Calculated properties

HfSSe (#10) (biaxial ε_∥ = -3%, (100) plane) was studied in B3LYP, where its computed E_gap equals 1.19 eV.

Within TASK, sodium aluminate (#227) is found to have a computed E_gap of 4.52 eV.

ordered W0.25Mo0.75 (#10) (uniaxially strained by +1.2% along [001]) was studied in r²SCAN, where its computed E_gap equals 0.00 eV.

InBSb2 (#156) (at 6 GPa) was studied in WC, where its computed E_gap equals 0.00 eV.

ordered Sc0.5Ga0.5N (#227) was studied in PBEsol, where its computed E_gap equals 1.28 eV.

Within WC+SOC, CsCl-type cesium iodide (#221) is found to have a computed E_gap of 3.32 eV. Experiment gives it a band gap of 6.1 eV (CsCl type).

Within PBEsol, HfZr2SiO8 (#111) (at 7.5 GPa) is found to have a computed E_gap of 3.93 eV.

Within PBE, Nb3V2CN4 (#38) (biaxial ε_∥ = +4.5%, (010) plane) is found to have a computed E_gap of 0.00 eV.

Ti5Ga4 (#193) (uniaxially strained by +3% along [0001]) was studied in PBEsol, where its computed E_gap equals 0.00 eV.

Within r2SCANh, ordered Cd0.5Hg0.5Te (#115) is found to have a computed E_gap of 0.83 eV.

A sheet of W2Se3Te (+2% biaxial strain in its plane) was studied in HSE06, where its computed E_gap equals 1.66 eV.

Within LDA, low cristobalite (silica) is found to have a computed E_gap of 5.51 eV. Experiment gives SiO2 (phase not stated) a band gap of 9.2 eV.

RbMgHBr2 (#47) was studied in PBEsol0, where its computed E_gap equals 5.80 eV.

L12 FeNi3 (#221) (uniaxial [001] strain of +1.5%, laterally clamped) was studied in r²SCAN, where its computed E_gap equals 0.00 eV.

HfWS8 (#89) was studied in RPBE, where its computed E_gap equals 0.00 eV.

ordered Hf0.25Zr0.75O2 (#38) was studied in PBE, where its computed E_gap equals 4.15 eV.

Within HSE06@PBE, Cs2Zn3N2Se (#191) (at 1.5 GPa) is found to have a computed E_gap of 1.15 eV.

Within PBEsol, TaReSe4 (#187) (at 1 GPa) is found to have a computed E_gap of 0.00 eV.

NaCl-type sodium iodide (at 1 GPa) was studied in GW (G₀W₀@PBE), where its computed E_gap equals 5.73 eV. Experimentally, NaI (Fm-3m) at ambient pressure has a band gap of 5.9 eV.

Within PBEsol, MnFeAl2Sn2 (P-4m2) is found to have a computed E_gap of 0.00 eV.

gamma-germanium telluride was studied in LDA (remark: doubtful: the gap is so narrow that the bands may be crossed or inverted), where its computed E_gap equals 0.12 eV. In the lab, GeTe (R3m) shows an optical gap of 0.8 eV (crystalline, approximate absorption edge, probably Burstein-shifted above the true gap).

Ba2SiVS6 (P-3m1) (on the lattice of Ba2TiVS6) was studied in PBE, where its computed E_gap equals 0.00 eV.

Within HSE06, ordered Sn0.2Si0.3Ge0.5 (#119) (biaxial ε_∥ = -2.4%, (001) plane) (remark: doubtful: the step to a band edge, which was taken from another method's bands, may not hold here) is found to have a computed E_gap of 0.67 eV.

Within PBE, CaPd2As2 (#139) (keeping the LaPd2As2 lattice) is found to have a computed E_gap of 0.00 eV. In the lab, unstrained CaPd2As2 (ThCr2Si2 type, collapsed tetragonal, I4/mmm) shows a band gap of 0 eV (a metal, no gap).

BaNiSTe (#25) (at 4 GPa) was studied in LDA, where its computed E_gap equals 0.00 eV.

NaLaSn2O6 (P4/mmm) (at 12 GPa) was studied in HSE06@PBE, where its computed E_gap equals 3.85 eV.

Within HSE06@PBE, 6H-ZnS (P63mc) (-3% uniaxial strain along [0001]) is found to have a computed E_gap of 3.14 eV. Experiment gives unstrained ZnS (6H, P63mc) a band gap of 3.84 eV.

Within HSE06@PBE, Ag2TaSbO6 (#148) (applied [1-100]–[0001] shear of +1.8%) is found to have a computed E_gap of 3.39 eV.

Within HSE06@PBE, beta-silicon nitride (biaxial ε_∥ = +1.5%, (0001) plane) is found to have a computed E_gap of 5.76 eV. Measurements on unstrained Si3N4 (amorphous) find a band gap of 5.0 eV (approximate value).

zinc-blende Si0.5Ge0.5 (biaxial ε_∥ = +3.6%, (110) plane) was studied in PW91, where its computed E_gap equals 0.19 eV. Experiment gives Si0.5Ge0.5 (alloy, amorphous) an optical gap of 1.45 eV (film, hydrogenated a-Si,Ge:H, about 50 at.% Ge, glow discharge, Tauc plot).

monoclinic WO3 (P21/c) (+2% uniaxial strain along [010]) was studied in HSE06@PBE, where its computed E_gap equals 3.01 eV. In the lab, unstrained WO3 (P21/c) shows a band gap of 2.7 eV (indirect).

Within PBEsol, CdZn2O3 (#146) (at 5 GPa) is found to have a computed E_gap of 0.16 eV.